Calculated properties

step H2O* + I* → HI* + OH* on tetragonal MoSi2(110) terminated by Mo/Si
functional: RPBE//rev-vdW-DF2
ΔE‡ from the separately adsorbed reactants: 1.05 eV